Q: What does HISS give for Zn on Al's site next to a vacancy of N in wurtzite AlN (space group P63mc) (net spin 1 μB at charge +1 and 0 μB at charge 0) (remark: this method missed its lab check)?
A: The transition level above valence band (+1/0) is 2.02 eV and the transition level below conduction band (+1/0) is 4.60 eV.

Task: estimate the HSE06 result for the Re_{As} defect in As2 Se3 (space group C2/m) (4i lattice site, nearest-neighbour shell of 6 Se atoms, mean separation 2.68 Å) (remark: spin-orbit coupling matters here, and is left out; less sure for a partly filled d or f shell; this method missed its lab check).
Answer: transition level above valence band (+1/-1) 0.85 eV and transition level below conduction band (+1/-1) 0.17 eV

Q: What does DD-r2SCAN give for C_{Si}-Zn_{Si} in Si (lowest formation energy configuration for each q)?
A: The transition level above valence band (-1/-2) is 0.65 eV, the pressure coefficient of the transition level's height above the valence band (-1/-2) is -4 meV/GPa and the pressure coefficient of the transition level's depth below the conduction band (-1/-2) is -13 meV/GPa.

Q: What does r²SCAN give for interstitially incorporated Ni in amorphous MgAl2O4 (average of the lowest-energy sites of the cells) (remark: not checked against measurements; a learned potential made the glass)?
A: The transition level above valence band (+2/+1) is 1.74 eV, the transition level above valence band (+1/0) is 3.00 eV and the transition level above valence band (0/-1) is 3.99 eV.

Task: estimate the HSE06 result for the Pt_{i} defect in CdI2-type HfS2 (remark: a lower state may be missing; not converged with the cell's size; spin-orbit coupling matters here, and is left out; less sure for a partly filled d or f shell; a charge may not be stable; this method missed its lab check).
Answer: transition level above valence band (+4/+3) 0.20 eV and transition level below conduction band (+4/+3) 1.66 eV

Task: estimate the HSE06 result for Sc_{Hf}-Ta_{Hf} in monoclinic HfO2 (space group P2_1/c) (lowest formation energy configuration for each q) (remark: its two charges lie on unlike sites or axes; not checked against measurements).
Answer: transition level above valence band (+1/0) 0.38 eV, pressure coefficient of the transition level's height above the valence band (+1/0) -3 meV/GPa and pressure coefficient of the transition level's depth below the conduction band (+1/0) 3 meV/GPa

Task: estimate the r2SCAN with HSE06 band edges result for the Ta_{Zn} defect in Mg1 Se4 Zn3 (space group P-43m) (ordered phase of the alloy) (remark: spin-orbit coupling matters here, and is left out; less sure for a partly filled d or f shell; the host's gap may be too narrow).
Answer: transition level above valence band (+2/+1) 1.12 eV and transition level below conduction band (+2/+1) 1.52 eV

Task: estimate the G₀W₀@r2SCAN + r2SCAN relaxation energies result for the Cr_{i} defect in B-Nb2O5 (remark: a lower state may be missing; less sure for a partly filled d or f shell; an unsure finite-size correction; the host's gap is unsure; not converged with the cell's size; not checked against measurements).
Answer: transition level above valence band (+6/+5) 0.67 eV

Q: What does r2SCAN with HSE06 band edges give for interstitial Fe in MgAl2O4 spinel (space group Fd-3m) (remark: a lower state may be missing; less sure for a partly filled d or f shell; a charge may not be stable; an unsure finite-size correction; the carriers may be the host's own; the host's gap may be too narrow)?
A: The transition level above valence band (+4/+3) is 0.29 eV and the transition level below conduction band (+4/+3) is 6.90 eV.

Q: What does G₀W₀@r2SCAN + r2SCAN relaxation energies give for the Bi_{Ga} defect in Al3 Ga1 P4 (space group P-43m) (ordered phase of the alloy) (remark: spin-orbit coupling matters here, and is left out; not converged with the cell's size; not checked against measurements)?
A: The transition level above valence band (+2/+1) is 0.71 eV and the transition level above valence band (+1/0) is 1.29 eV.

Task: estimate the r2SCAN+rVV10 with HSE06 band edges result for the Mn_{i} defect in As1 Ge1 Se1 (space group Pnna) (remark: a lower state may be missing; less sure for a partly filled d or f shell; a charge may not be stable).
Answer: transition level above valence band (-1/-2) 2.08 eV, transition level below conduction band (-1/-2) 0.19 eV, transition level above valence band (-2/-3) 2.11 eV and transition level below conduction band (-2/-3) 0.16 eV

Q: What does DD-r2SCAN give for the Rh_{Hf} defect in Hf1 O4 Zr1 (space group Pc) (net magnetization 1 μB (q = -4), 0 μB (q = -5), metastable geometry for q = -5) (remark: it has rearranged away from the named sites; one charge is never the lowest (negative U))?
A: The transition level above valence band (-4/-5) is 5.62 eV and the transition level below conduction band (-4/-5) is 0.71 eV.

Task: estimate the DD-PBE0 on r2SCAN geometries result for an interstitial Ta in fluorinated silica glass (SiOF) containing 7% F (average of the lowest-energy sites of the cells) (remark: not checked against measurements; the glass is a bond-switching model; this method may prefer other sites).
Answer: transition level above valence band (+3/+2) 4.06 eV

Q: What does HSE06 on r2SCAN geometries give for an extra Ge atom in amorphous SiBCN with 8% H (mean over cells' lowest sites) (remark: not checked against measurements; the glass is a bond-switching model; the guest binds to a flaw of the glass in some cells; a charge between them is left out, as it didn't stay on the guest)?
A: The transition level above valence band (+2/0) is 1.19 eV.

Task: estimate the r²SCAN result for interstitial Fe in alpha-Al2O3 (space group R-3c) (net spin 2 μB at charge +4 and 1 μB at charge +3) (remark: an unsure charge correction; one charge would lose its carrier to a band; this method missed its lab check).
Answer: transition level above valence band (+4/+3) -0.18 eV and transition level below conduction band (+4/+3) 7.34 eV

Task: estimate the HSE06 result for the Nb_{Al} defect in luzonite Ga3AlAs4 (ordered phase of the alloy) (remark: less sure for a partly filled d or f shell).
Answer: transition level above valence band (+1/0) 0.38 eV and transition level below conduction band (+1/0) 1.29 eV